{"compound": "monoclinic manganese platinum oxide (MnPtO4)", "space_group": "P2/m", "system": "temperature: 300", "method": "HSE06 hybrid DFT", "four-phonon scattering fraction for heat-carrying phonons at room temperature (BTE, HSE06) [%]": 15.9, "phonon mean free path at 50% cumulative lattice thermal conductivity at room temperature (BTE, HSE06) [nm]": 78.2}
{"compound": "monoclinic cobalt iron gold oxide (Co2FeAu3O6)", "space_group": "C2/m", "system": "temperature: 300", "method": "HSE06 hybrid DFT", "four-phonon scattering fraction for heat-carrying phonons at room temperature (BTE, HSE06) [%]": 12.3, "phonon mean free path at 50% cumulative lattice thermal conductivity at room temperature (BTE, HSE06) [nm]": 80.1}
{"compound": "α-CuMoO4", "space_group": "P-1", "system": "temperature: 300", "method": "HSE06 hybrid DFT", "four-phonon scattering fraction for heat-carrying phonons at room temperature (BTE, HSE06) [%]": 23.7, "phonon mean free path at 50% cumulative lattice thermal conductivity at room temperature (BTE, HSE06) [nm]": 14.7}
{"compound": "trigonal Bi4Ni4Sc5NaTe2", "space_group": "P3m1", "system": "temperature: 300", "method": "HSE06 hybrid DFT", "four-phonon scattering fraction for heat-carrying phonons at room temperature (BTE, HSE06) [%]": 7.0, "phonon mean free path at 50% cumulative lattice thermal conductivity at room temperature (BTE, HSE06) [nm]": 31.8}